Computed values

formula	case	method	result
reactant complex (RC) for the ligand-exchange reaction MoBr4 + Si2H6 → MoHBr3 + SiH3SiH2Br in the gas phase	triplet state	ωB97X-D3(BJ)	entropy at 298 K and 1 bar relative to the separated reactants -141.8 J/(mol K); Mo-Si distance (additional bond between the two reactants) 3.17 Å; Mo-Si Mayer bond order (additional bond between the two reactants) 0.19; total Hirshfeld charge on the first reactant's atoms -0.01 e; net spin population on the first reactant's atoms 1.97
reactant complex for gas-phase abstraction from MoO2F2 by atomic hydrogen to give MoO2F and HF	spin multiplicity 2	ωB97X-D3(BJ)	entropy at 298 K and 1 bar relative to the separated reactants -58.8 J/(mol K); total Hirshfeld charge on the first reactant's atoms -0.03 e; net spin population on the first reactant's atoms 0.04
product-complex minimum on the gas-phase potential energy surface for the protolysis Rh(CH2CHCH2)3 + HCl → Rh(CH2CHCH2)2Cl + CH3CHCH2	spin multiplicity 1	ωB97X-D3(BJ)	entropy at 298 K and 1 bar relative to the separated reactants -143.7 J/(mol K); total Hirshfeld charge on the first reactant's atoms 0.34 e
an intermediate of the gas-phase ligand exchange MoF5 + AlCl3 → MoClF4 + AlCl2F	doublet, with both the old and the new bonds	ωB97X-D3(BJ) (ωB97X-V for some structures)	entropy at 298 K and 1 bar relative to the separated reactants -176.6 J/(mol K)